Simulation summary

With a mean-field microkinetic model on r2SCAN+rVV10//rev-vdW-DF2 (worse than guessing on published processes), we obtain for thermal ALD of CoSi on Co/Si-terminated CoSi(100) using CoCl2(tmeda) followed by SiH4 (doses: 10 Pa for 2 s then 100 Pa for 10 s, with 5 s purges, tmeda: tetramethylethylenediamine) (remark: this model missed its lab check; growth from the precursor alone may be false; the precursor already loosens a ligand as it lands; the model has no sink for the precursor's carbon, so any that stays limits growth; some by-products' volatility is assumed; the slab's lower magnetic state isn't used; self-limited growth, off the film's composition) a net Co growth per cycle (200 °C) of 0.15 atoms/nm² and a net Si growth per cycle (200 °C) of 0.31 atoms/nm². With a mean-field microkinetic model on optB88-vdW//rev-vdW-DF2 (worse than guessing on published processes), we obtain for thermal ALD of CoSi2 on Si-terminated CoSi2(111) from Co(iPr-dad)2, then SiH4, then H2 (doses: 10 Pa for 2 s then 100 Pa for 10 s then 100 Pa for 10 s, with 5 s purges, iPr-dad: 1,4-diisopropyl-1,4-diazabutadiene) (remark: this model missed its lab check; growth from the precursor alone may be false; the model has no sink for the precursor's carbon, so any that stays limits growth; self-limited growth, with solid Si3N4 favoured) a net Co growth per cycle (400 °C) of 0.15 atoms/nm² and a net Si growth per cycle (400 °C) of 0.30 atoms/nm².